Relaxed structures from a DFT study of an O vacancy near the interface of Al2SiO5 on GaN(0001)

They can include metastable forms and reference structures, such as a clean host or a free molecule. Learned potentials proposed many of the starting structures, and made any amorphous part.

A periodic cell (Al30Ga75H4N75O75Si15, charge +2), relaxed in r2SCAN:
274
Lattice="11.4785 0 0 -0.4415 11.47 0 0.5053 -0.5656 23.5528" pbc="T T T"
N 3.603 0.958 0.045
N 5.819 3.306 0.01
N 1.012 10.158 0.032
N 0.468 1.691 0.062
N 2.714 3.989 0.069
N 8.081 5.577 0.084
N 10.307 7.857 0.052
N 7.263 8.646 0.062
N 9.397 10.894 0.083
Ga 8.475 0.739 0.525
Ga 3.652 7.572 0.483
Ga 5.389 1.495 0.558
Ga 10.689 3.03 0.642
Ga 7.616 3.776 0.628
Ga 1.423 5.325 0.601
Ga 9.892 6.029 0.607
Ga 6.7 6.862 0.617
Ga 0.61 8.348 0.639
Ga 5.858 9.854 0.564
Ga 2.833 10.576 0.583
Ga 2.246 2.222 0.688
Ga 4.476 4.59 0.657
Ga 8.969 9.096 0.73
Ga -0.312 11.399 0.717
N 8.482 0.705 2.502
N 5.407 1.464 2.516
N 3.625 7.582 2.51
N 5.857 9.9 2.534
N 2.298 2.214 2.618
N 10.691 2.999 2.594
N 7.611 3.761 2.565
N 4.509 4.524 2.597
N 1.43 5.311 2.567
N 9.834 6.055 2.57
N 6.731 6.828 2.583
N 0.573 8.347 2.581
N 8.964 9.114 2.648
N 2.766 10.637 2.554
N -0.336 11.395 2.638
Ga 6.728 0.198 3.187
Ga 3.644 0.939 3.203
Ga 0.531 1.717 3.247
Ga 8.924 2.48 3.201
Ga 5.838 3.25 3.19
Ga 2.741 4.018 3.207
Ga 11.149 4.786 3.216
Ga 8.058 5.557 3.199
Ga 4.952 6.325 3.179
Ga 1.896 7.078 3.217
Ga 10.29 7.829 3.232
Ga 7.169 8.611 3.204
Ga 4.086 9.354 3.166
Ga 1.012 10.127 3.229
Ga 9.364 10.91 3.233
N 5.84 3.242 5.15
N 4.952 6.306 5.14
N 4.078 9.359 5.14
N 6.729 0.191 5.151
N 3.637 0.943 5.168
N 0.536 1.706 5.204
N 8.929 2.471 5.16
N 2.741 4.005 5.168
N 11.143 4.772 5.174
N 8.055 5.538 5.16
N 1.872 7.073 5.176
N 10.273 7.835 5.187
N 7.165 8.603 5.168
N 0.989 10.128 5.187
N 9.368 10.899 5.187
Ga 11.577 -0.083 5.828
Ga 8.489 0.695 5.809
Ga 5.402 1.461 5.784
Ga 2.311 2.22 5.801
Ga 10.691 2.99 5.797
Ga 7.606 3.751 5.779
Ga 4.512 4.526 5.769
Ga 1.43 5.289 5.798
Ga 9.82 6.051 5.793
Ga 6.712 6.81 5.77
Ga 3.644 7.578 5.789
Ga 0.558 8.347 5.825
Ga 8.934 9.104 5.801
Ga 5.834 9.873 5.786
Ga 2.758 10.622 5.803
N 5.397 1.457 7.748
N 7.609 3.74 7.747
N 4.504 4.516 7.732
N 6.701 6.792 7.726
N 3.641 7.564 7.742
N 11.561 -0.096 7.811
N 8.497 0.687 7.776
N 2.301 2.21 7.779
N 10.69 2.984 7.765
N 1.426 5.286 7.76
N 9.821 6.049 7.754
N 0.558 8.355 7.793
N 8.936 9.092 7.771
N 5.827 9.869 7.751
N 2.742 10.61 7.776
Ga 8.041 5.542 8.334
Ga 7.153 8.571 8.348
Ga 6.724 0.18 8.361
Ga 3.637 0.919 8.364
Ga 0.522 1.698 8.377
Ga 8.929 2.473 8.388
Ga 5.827 3.255 8.351
Ga 2.751 4.012 8.37
Ga 11.141 4.771 8.365
Ga 4.941 6.288 8.397
Ga 1.89 7.071 8.392
Ga 10.274 7.827 8.398
Ga 4.066 9.326 8.408
Ga 9.345 10.862 8.435
Ga 0.988 10.13 8.454
N 6.726 0.191 10.328
N 3.635 0.908 10.334
N 5.821 3.261 10.313
N 11.144 4.764 10.339
N 8.045 5.55 10.286
N 1.899 7.07 10.339
N 7.134 8.549 10.281
N 0.502 1.686 10.364
N 8.936 2.478 10.385
N 2.735 4.005 10.353
N 4.926 6.261 10.367
N 10.306 7.81 10.374
N 4.06 9.298 10.369
N 0.975 10.156 10.49
N 9.3 10.843 10.451
Ga 2.3 2.199 10.827
Ga 5.394 1.455 10.857
Ga 7.59 3.79 10.88
Ga 1.433 5.31 10.918
Ga 9.797 6.034 10.894
Ga 6.687 6.79 10.928
Ga 5.836 9.846 10.872
Ga 11.495 -0.082 11.01
Ga 8.448 0.709 11.005
Ga 10.7 3.001 10.95
Ga 4.498 4.506 11.014
Ga 0.595 8.32 10.989
Ga 8.875 8.997 11.023
Ga 3.645 7.53 11.126
Ga 2.806 10.597 11.056
H 8.808 8.591 12.503
O 5.449 1.694 12.73
O 2.289 2.025 12.706
O 6.739 6.455 12.749
O 5.967 9.892 12.665
O 7.562 3.807 12.764
O 1.159 5.532 12.81
O 9.688 5.6 12.775
O 1.06 8.24 12.837
O 3.256 10.515 12.847
O 11.113 0.369 12.901
O 11.131 3.15 12.888
O 4.22 4.106 12.888
O 3.586 7.125 12.929
O 8.33 1.048 12.983
Al 0.662 1.774 13.411
Al 7.014 2.228 13.425
Al 11.155 4.847 13.409
Al 3.926 2.221 13.513
Al 8.063 5.416 13.539
Al 2.095 6.763 13.756
Al 9.594 0.106 13.892
Si 6.472 10.075 14.124
O 8.132 10.096 14.11
Si 0.504 8.884 14.234
O 10.418 8.957 14.259
Si 2.853 10.768 14.349
Si 4.161 4.736 14.42
Al 6.233 7.059 14.396
O 1.261 10.319 14.492
O 3.522 0.88 14.698
O 8.053 6.956 14.679
Al 8.843 8.551 14.834
O 5.442 5.575 14.862
O 6.51 2.665 14.999
O 3.735 3.217 15.043
O 2.823 5.526 14.995
O 5.982 8.726 15.023
O 1.02 1.651 15.106
O 11.105 5.234 15.146
O 6.405 -0.276 15.153
O 8.524 4.28 15.218
O 1.028 7.604 15.162
O 10.164 0.566 15.508
O 3.534 10.021 15.681
Al 2.62 2.016 15.943
Si 9.836 4.758 16.079
Al 0.51 0.356 16.241
Si 7.369 3.27 16.183
O 8.764 9.081 16.441
Al 5.329 10.125 16.405
Al 0.103 6.758 16.563
O 11.412 10.177 16.677
Al 2.681 4.88 16.788
O 1.749 3.318 16.927
O 10.288 3.433 16.852
O 9.741 6.157 16.91
O 2.286 0.551 16.989
Al 9.489 1.14 17.025
O 8.004 1.983 16.985
O 6.862 4.359 17.185
O 1.557 6.103 17.344
Al 2.79 10.566 17.285
O 4.081 4.34 17.532
O 4.023 7.192 17.644
O 6.628 9.903 17.716
O 11.205 1.283 17.842
Al 0.256 3.063 17.783
O 6.789 7.016 17.776
Si 8.244 9.569 17.841
O 11.285 7.867 17.871
O 4.399 10.729 17.921
O 1.954 9.186 18.038
Si 0.26 9.372 18.019
O 9.307 -0.321 18.192
Al 8.487 6.746 18.274
Al 5.556 4.235 18.381
Al 2.415 7.383 18.351
Si 5.376 7.103 18.558
O 8.639 8.433 18.9
O 5.99 2.736 19.109
O 11.355 3.956 19.224
O 8.918 5.305 19.239
Al 5.539 10.204 19.212
Al 10.698 0.127 19.289
O 11.26 10.235 19.266
Al 7.371 1.866 19.442
O 9.056 2.533 19.425
O 5.431 5.715 19.486
O 5.129 8.467 19.475
Si 9.766 4.039 19.66
O 7.146 0.121 19.878
O 2.106 6.992 19.97
O 10.645 0.932 20.907
O 5.304 10.22 21.11
O 1.736 -0.346 21.308
O 7.532 2.038 21.328
O 1.452 2.577 21.296
O 10.085 3.793 21.289
O 2.367 4.747 21.266
O 9.396 7.317 21.315
O 2.937 9.082 21.323
O 8.014 9.9 21.319
O 4.685 2.599 21.422
O 6.649 4.453 21.421
Al 5.678 5.911 21.427
O 0.286 6.024 21.412
Si 2.454 6.385 21.423
O 6.4 7.517 21.39
Al 4.644 8.515 21.441
O 0.256 8.651 21.445
Al 0.478 4.236 21.532
O 4.076 6.735 21.468
Si 6.753 10.876 21.491
Al 9.377 2.148 21.556
Al 7.958 8.179 21.719
Al 0.828 1.017 21.759
Si 6.215 2.978 21.828
Al 3.095 3.226 21.766
Si 10.893 7.319 21.841
Si 1.532 9.614 21.805
H 4.085 0.387 22.576
H 8.565 5.008 22.616
H 9.91 10.253 22.617
N 7.203 -0.284 23.266
N 2.33 6.543 23.329
N 9.441 1.954 23.438
N 11.696 4.186 23.487
N 5.489 5.732 23.509
N 4.65 8.781 23.46

A periodic cell (Al30Ga75H4N75O75Si15), relaxed in r2SCAN:
274
Lattice="11.4785 0 0 -0.4415 11.47 0 0.5053 -0.5656 23.5528" pbc="T T T"
N 3.6 0.958 0.042
N 7.269 8.656 0.035
N 1.017 10.167 0.047
N 0.474 1.704 0.053
N 2.711 4 0.074
N 8.094 5.59 0.069
N 10.318 7.881 0.076
N 9.4 10.913 0.076
Ga 8.468 0.766 0.48
Ga 5.397 1.53 0.502
Ga 7.575 3.768 0.521
Ga 3.659 7.568 0.498
Ga 5.869 9.87 0.539
Ga 10.686 3.036 0.63
Ga 4.529 4.546 0.564
Ga 1.449 5.343 0.625
Ga 9.887 6.049 0.617
Ga 6.711 6.876 0.593
Ga 2.845 10.583 0.58
Ga 2.252 2.229 0.674
Ga 0.621 8.363 0.655
Ga 8.96 9.118 0.713
Ga -0.309 11.417 0.707
N 8.487 0.722 2.479
N 5.41 1.476 2.494
N 7.612 3.771 2.509
N 3.633 7.59 2.527
N 5.864 9.909 2.528
N 0.113 -0.06 2.636
N 2.306 2.224 2.613
N 10.698 3.011 2.591
N 4.525 4.526 2.553
N 1.443 5.325 2.587
N 9.839 6.071 2.578
N 6.741 6.841 2.572
N 0.582 8.362 2.598
N 8.967 9.132 2.642
N 2.776 10.648 2.558
Ga 4.962 6.319 3.149
Ga 6.731 0.214 3.158
Ga 3.659 0.954 3.188
Ga 0.541 1.734 3.236
Ga 8.92 2.5 3.166
Ga 5.849 3.259 3.155
Ga 2.768 4.027 3.186
Ga 11.157 4.797 3.206
Ga 8.057 5.555 3.169
Ga 1.907 7.092 3.225
Ga 10.292 7.847 3.225
Ga 7.172 8.623 3.19
Ga 4.099 9.366 3.161
Ga 1.023 10.145 3.226
Ga 9.365 10.931 3.215
N 6.736 0.206 5.136
N 8.935 2.489 5.139
N 5.85 3.255 5.132
N 8.062 5.548 5.143
N 4.96 6.314 5.127
N 4.088 9.374 5.144
N 3.649 0.958 5.163
N 0.552 1.724 5.197
N 2.757 4.016 5.16
N 11.154 4.786 5.168
N 1.883 7.087 5.183
N 10.283 7.851 5.183
N 7.172 8.617 5.16
N 1.004 10.145 5.187
N 9.378 10.919 5.176
Ga 11.59 -0.064 5.814
Ga 8.492 0.715 5.791
Ga 5.413 1.477 5.775
Ga 2.327 2.235 5.799
Ga 10.698 3.003 5.779
Ga 7.612 3.765 5.766
Ga 4.527 4.536 5.763
Ga 1.444 5.298 5.788
Ga 9.826 6.063 5.778
Ga 6.72 6.82 5.754
Ga 3.659 7.59 5.784
Ga 0.569 8.364 5.819
Ga 8.941 9.122 5.782
Ga 5.845 9.891 5.779
Ga 2.773 10.642 5.806
N 5.41 1.475 7.743
N 10.704 2.996 7.746
N 7.613 3.755 7.738
N 4.518 4.531 7.733
N 1.441 5.3 7.75
N 9.831 6.062 7.741
N 6.711 6.808 7.716
N 3.652 7.58 7.743
N 8.946 9.111 7.748
N 11.585 -0.075 7.794
N 8.5 0.707 7.761
N 2.322 2.225 7.784
N 0.574 8.374 7.786
N 5.838 9.888 7.751
N 2.762 10.637 7.787
Ga 8.05 5.556 8.328
Ga 7.168 8.586 8.337
Ga 6.729 0.201 8.37
Ga 3.663 0.945 8.394
Ga 0.538 1.718 8.375
Ga 8.943 2.493 8.375
Ga 5.835 3.266 8.363
Ga 2.762 4.031 8.378
Ga 11.156 4.782 8.351
Ga 4.953 6.305 8.4
Ga 1.898 7.083 8.393
Ga 10.284 7.847 8.376
Ga 4.08 9.341 8.413
Ga 9.364 10.886 8.401
Ga 1.005 10.149 8.454
N 6.731 0.209 10.344
N 5.823 3.274 10.327
N 11.162 4.773 10.315
N 8.056 5.563 10.277
N 1.896 7.08 10.339
N 10.312 7.837 10.338
N 7.156 8.564 10.269
N 3.676 0.943 10.379
N 0.523 1.711 10.359
N 8.953 2.501 10.359
N 2.745 4.031 10.358
N 4.935 6.285 10.372
N 4.073 9.31 10.374
N 9.337 10.876 10.383
N 1 10.174 10.488
Ga 2.315 2.226 10.851
Ga 7.598 3.8 10.882
Ga 1.432 5.323 10.948
Ga 9.824 6.057 10.858
Ga 6.703 6.808 10.933
Ga 5.854 9.853 10.88
Ga 11.517 -0.061 11
Ga 8.484 0.718 10.963
Ga 5.438 1.487 10.959
Ga 10.711 3.021 10.959
Ga 4.506 4.531 11.031
Ga 0.592 8.337 10.987
Ga 8.901 9.044 10.988
Ga 3.638 7.542 11.136
Ga 2.831 10.618 11.074
H 8.897 8.836 12.494
O 2.288 2.063 12.724
O 7.582 3.805 12.743
O 9.752 5.69 12.712
O 6.735 6.447 12.747
O 6.027 9.806 12.665
O 1.143 5.505 12.838
O 0.968 8.212 12.833
O 3.34 10.566 12.846
O 11.148 0.356 12.88
O 8.412 0.98 12.877
O 5.561 1.788 12.876
O 11.117 3.157 12.902
O 4.194 4.142 12.892
O 3.518 7.129 12.929
Al 0.66 1.774 13.438
Al 7.234 2.224 13.496
Al 3.939 2.251 13.549
Al 11.123 4.856 13.471
Al 8.13 5.49 13.493
Al 2.042 6.759 13.789
Al 9.624 0.035 13.861
Si 0.47 8.906 14.237
Si 6.441 10.027 14.151
O 8.096 10.101 14.22
O 10.386 9.102 14.278
Si 2.867 10.783 14.346
Si 4.124 4.786 14.426
Al 6.269 7.058 14.43
O 1.303 10.289 14.407
O 8.069 7.099 14.614
O 3.483 0.904 14.682
O 8.624 4.57 14.893
O 5.417 5.598 14.869
O 2.801 5.554 15.042
Al 8.86 8.623 14.964
O 6.331 -0.311 15.13
O 0.977 1.616 15.132
O 3.746 3.259 15.057
O 5.928 8.703 15.052
O 7.562 2.195 15.211
O 11.15 5.215 15.243
O 0.952 7.602 15.156
O 10.031 0.685 15.464
O 3.523 10.041 15.682
Al 2.61 2 15.985
Si 9.711 4.78 15.983
Al 0.34 0.441 16.349
Al 8.94 1.803 16.304
Al 5.317 10.121 16.443
Si 6.333 2.291 16.569
O 10.008 3.286 16.649
Al 11.535 6.705 16.594
O 8.802 8.962 16.612
O 11.409 10.21 16.597
O 1.642 3.348 16.846
Al 2.655 4.856 16.887
O 2.291 0.568 17.022
O 9.687 6.074 16.97
O 6.601 3.806 17.154
Al 2.77 10.583 17.28
O 1.527 6.112 17.371
O 7.687 1.502 17.512
Al 11.585 3.026 17.645
O 3.985 7.063 17.641
O 6.705 6.815 17.678
O 6.608 9.814 17.729
O 3.931 4.215 17.8
O 11.217 7.904 17.823
O 11.265 1.299 17.871
O 1.946 9.144 17.944
Si 0.256 9.398 17.947
Si 8.236 9.498 18
O 4.368 10.654 17.955
Al 8.386 6.654 18.267
Al 2.398 7.381 18.343
Al 5.508 4.136 18.5
Si 5.344 7.01 18.542
O 8.868 10.893 18.51
O 11.208 4.101 18.931
O 8.427 8.255 19.029
Al 10.714 0.139 19.209
Al 5.525 10.128 19.218
O 11.413 10.311 19.205
Al 7.505 1.718 19.294
O 8.767 5.263 19.293
O 9.105 2.548 19.515
O 5.434 5.663 19.527
O 5.111 8.38 19.452
O 6.198 2.866 19.609
Si 9.748 4.072 19.638
O 7.028 0.071 19.87
O 2.109 7.008 19.97
O 10.695 0.912 20.886
O 5.307 10.143 21.132
O 10.204 3.821 21.241
O 1.811 -0.32 21.345
O 7.611 1.868 21.341
O 1.418 2.614 21.316
O 2.345 4.767 21.297
O 9.415 7.306 21.349
O 8.005 9.928 21.335
O 4.605 2.585 21.404
Si 2.439 6.407 21.431
O 6.392 7.506 21.408
O 2.931 9.033 21.356
Al 9.424 2.139 21.47
Si 6.231 2.926 21.453
O 6.7 4.467 21.498
Al 5.694 5.89 21.461
O 0.335 6.073 21.457
O 4.074 6.706 21.486
Al 4.653 8.472 21.46
O 0.239 8.7 21.46
Si 6.732 10.901 21.475
Al 0.494 4.273 21.632
Al 7.961 8.193 21.644
Al 0.833 1.022 21.732
Al 3.065 3.238 21.77
Si 1.544 9.628 21.817
Si 10.907 7.353 21.867
H 4.062 0.395 22.573
H 8.572 5.048 22.601
H 9.914 10.272 22.61
N 7.189 -0.303 23.277
N 9.47 1.974 23.397
N 6.322 2.715 23.415
N 2.338 6.558 23.359
N 11.707 4.214 23.539
N 5.495 5.741 23.525
N 4.651 8.771 23.483

A periodic cell (Al30Ga75H4N75O75Si15, charge +2), relaxed in HSE06:
274
Lattice="11.4785 0 0 -0.4415 11.47 0 0.5053 -0.5656 23.5528" pbc="T T T"
N 3.591 0.951 0.049
N 5.806 3.298 0.018
N 1 10.151 0.04
N 0.457 1.682 0.063
N 2.703 3.981 0.077
N 8.07 5.567 0.088
N 10.294 7.85 0.059
N 7.249 8.632 0.072
N 9.383 10.886 0.086
Ga 8.464 0.733 0.52
Ga 3.639 7.564 0.482
Ga 5.377 1.486 0.559
Ga 10.677 3.021 0.639
Ga 7.607 3.765 0.626
Ga 1.414 5.32 0.603
Ga 9.878 6.023 0.613
Ga 6.686 6.849 0.62
Ga 0.598 8.341 0.641
Ga 5.845 9.844 0.564
Ga 2.82 10.57 0.585
Ga 2.234 2.214 0.69
Ga 4.463 4.582 0.662
Ga 8.956 9.09 0.732
Ga -0.326 11.392 0.717
N 8.471 0.7 2.497
N 5.397 1.456 2.515
N 3.614 7.575 2.509
N 5.846 9.894 2.532
N 2.287 2.207 2.619
N 10.68 2.992 2.59
N 7.601 3.753 2.563
N 4.498 4.517 2.599
N 1.419 5.305 2.567
N 9.822 6.049 2.572
N 6.72 6.82 2.585
N 0.562 8.341 2.581
N 8.952 9.108 2.648
N 2.756 10.63 2.554
N -0.347 11.389 2.637
Ga 6.718 0.191 3.183
Ga 3.634 0.933 3.201
Ga 0.52 1.711 3.243
Ga 8.914 2.473 3.197
Ga 5.828 3.243 3.186
Ga 2.73 4.011 3.204
Ga 11.139 4.779 3.211
Ga 8.047 5.548 3.196
Ga 4.94 6.318 3.176
Ga 1.886 7.072 3.215
Ga 10.279 7.823 3.23
Ga 7.157 8.604 3.201
Ga 4.076 9.347 3.163
Ga 1.002 10.121 3.225
Ga 9.353 10.904 3.229
N 6.72 0.185 5.145
N 5.831 3.236 5.145
N 4.942 6.3 5.136
N 4.069 9.354 5.136
N 3.628 0.937 5.164
N 0.528 1.701 5.198
N 8.92 2.465 5.154
N 2.732 3.999 5.164
N 11.134 4.766 5.168
N 8.045 5.532 5.155
N 1.863 7.067 5.171
N 10.264 7.83 5.183
N 7.156 8.598 5.163
N 0.98 10.123 5.181
N 9.359 10.893 5.182
Ga 11.568 -0.088 5.819
Ga 8.479 0.69 5.801
Ga 5.393 1.455 5.777
Ga 2.302 2.215 5.793
Ga 10.682 2.984 5.789
Ga 7.597 3.745 5.771
Ga 4.504 4.52 5.761
Ga 1.421 5.283 5.789
Ga 9.811 6.045 5.784
Ga 6.703 6.805 5.762
Ga 3.635 7.573 5.782
Ga 0.549 8.342 5.816
Ga 8.924 9.099 5.793
Ga 5.824 9.868 5.779
Ga 2.749 10.617 5.796
N 5.39 1.453 7.739
N 7.601 3.735 7.737
N 4.497 4.511 7.723
N 1.419 5.281 7.75
N 9.813 6.044 7.744
N 6.694 6.789 7.718
N 3.634 7.561 7.734
N 5.819 9.864 7.743
N 11.555 -0.1 7.8
N 8.489 0.683 7.766
N 2.294 2.205 7.77
N 10.682 2.979 7.755
N 0.551 8.351 7.782
N 8.927 9.088 7.762
N 2.736 10.606 7.767
Ga 5.819 3.251 8.339
Ga 8.034 5.537 8.32
Ga 7.145 8.568 8.338
Ga 6.716 0.176 8.35
Ga 3.63 0.915 8.354
Ga 0.515 1.694 8.364
Ga 8.922 2.469 8.375
Ga 2.743 4.008 8.356
Ga 11.134 4.767 8.351
Ga 4.934 6.284 8.384
Ga 1.881 7.067 8.377
Ga 10.267 7.823 8.383
Ga 4.059 9.322 8.399
Ga 0.981 10.126 8.441
Ga 9.338 10.859 8.42
N 6.719 0.189 10.315
N 3.63 0.906 10.322
N 0.498 1.685 10.35
N 5.816 3.258 10.3
N 2.728 4.002 10.337
N 11.138 4.76 10.323
N 8.04 5.545 10.27
N 1.89 7.066 10.322
N 7.126 8.547 10.273
N 8.932 2.476 10.37
N 4.921 6.256 10.354
N 10.301 7.805 10.355
N 4.055 9.294 10.359
N 9.295 10.844 10.433
N 0.968 10.153 10.474
Ga 5.39 1.454 10.845
Ga 2.296 2.196 10.812
Ga 10.696 2.998 10.934
Ga 7.586 3.787 10.864
Ga 1.426 5.307 10.9
Ga 9.791 6.031 10.873
Ga 6.682 6.784 10.909
Ga 5.83 9.844 10.866
Ga 11.49 -0.082 10.989
Ga 8.443 0.707 10.985
Ga 4.49 4.5 10.995
Ga 0.588 8.317 10.972
Ga 8.873 8.995 10.998
Ga 2.799 10.594 11.04
Ga 3.634 7.523 11.106
H 8.825 8.597 12.487
O 5.448 1.703 12.717
O 2.284 2.026 12.689
O 7.564 3.805 12.746
O 6.742 6.452 12.732
O 5.959 9.92 12.659
O 1.149 5.529 12.789
O 9.682 5.593 12.751
O 1.046 8.236 12.821
O 3.236 10.518 12.834
O 11.111 0.372 12.878
O 11.131 3.15 12.869
O 4.21 4.103 12.871
O 3.568 7.116 12.904
O 8.33 1.046 12.961
Al 0.659 1.774 13.391
Al 7.017 2.229 13.408
Al 11.148 4.847 13.389
Al 3.921 2.223 13.496
Al 8.063 5.414 13.518
Al 2.086 6.753 13.737
Al 9.593 0.102 13.865
Si 6.477 10.068 14.115
O 8.135 10.089 14.081
Si 0.505 8.874 14.222
O 10.421 8.942 14.26
Si 2.849 10.768 14.337
Si 4.154 4.734 14.399
Al 6.237 7.052 14.373
O 1.264 10.305 14.487
O 3.515 0.881 14.679
O 8.052 6.953 14.656
O 5.432 5.577 14.833
Al 8.84 8.547 14.817
O 6.535 2.655 14.986
O 3.736 3.214 15.024
O 2.819 5.516 14.978
O 5.987 8.716 14.997
O 1.016 1.644 15.086
O 11.092 5.258 15.119
O 1.037 7.597 15.143
O 6.429 -0.292 15.16
O 8.524 4.295 15.209
O 10.17 0.543 15.481
O 3.544 10.032 15.667
Al 2.614 2.014 15.921
Si 9.836 4.78 16.062
Al 0.514 0.348 16.217
Si 7.391 3.265 16.168
O 8.738 9.088 16.417
Al 5.336 10.122 16.404
Al 0.113 6.759 16.546
O 11.415 10.175 16.668
O 10.3 3.47 16.833
Al 2.687 4.87 16.776
O 1.75 3.309 16.909
O 9.744 6.173 16.898
O 2.288 0.548 16.967
Al 9.482 1.08 16.997
O 8.046 1.988 16.956
O 6.86 4.335 17.177
O 1.56 6.092 17.328
Al 2.796 10.568 17.269
O 4.081 4.324 17.521
O 4.015 7.172 17.661
O 6.625 9.884 17.725
O 11.186 1.277 17.813
Al 0.248 3.057 17.752
O 6.783 6.994 17.8
Si 8.241 9.547 17.831
O 11.32 7.867 17.858
O 4.404 10.716 17.914
O 1.966 9.191 18.026
Si 0.276 9.376 18.006
O 9.306 -0.345 18.184
Al 8.485 6.724 18.27
Al 2.402 7.372 18.35
Al 5.553 4.217 18.37
Si 5.365 7.082 18.572
O 8.656 8.411 18.874
O 5.988 2.721 19.105
O 11.354 3.919 19.209
O 8.934 5.285 19.223
Al 5.532 10.183 19.215
O 11.274 10.243 19.248
Al 10.701 0.126 19.272
Al 7.358 1.857 19.481
O 9.044 2.519 19.456
O 5.418 5.693 19.491
O 5.122 8.449 19.482
Si 9.776 4.021 19.651
O 7.139 0.109 19.898
O 2.094 6.983 19.968
O 10.647 0.924 20.894
O 5.289 10.203 21.108
O 1.728 -0.356 21.321
O 7.516 2.037 21.344
O 1.448 2.572 21.312
O 10.096 3.789 21.282
O 2.349 4.741 21.279
O 9.388 7.309 21.327
O 2.919 9.063 21.338
O 7.99 9.872 21.326
O 4.674 2.605 21.429
O 6.634 4.449 21.435
Al 5.656 5.9 21.435
O 0.295 6.028 21.429
Si 2.427 6.382 21.427
O 6.383 7.5 21.402
Al 4.628 8.5 21.448
Al 9.375 2.146 21.541
O 4.056 6.722 21.472
O 0.241 8.648 21.457
Si 6.737 10.852 21.497
Al 0.475 4.231 21.555
Al 7.941 8.157 21.734
Al 0.821 1.01 21.759
Si 6.202 2.977 21.84
Al 3.085 3.225 21.777
Si 1.519 9.605 21.816
Si 10.885 7.315 21.852
H 4.07 0.382 22.582
H 8.552 4.999 22.622
H 9.896 10.242 22.622
N 7.19 -0.295 23.266
N 2.317 6.538 23.334
N 9.432 1.946 23.429
N 11.684 4.182 23.498
N 5.474 5.723 23.517
N 4.637 8.774 23.465
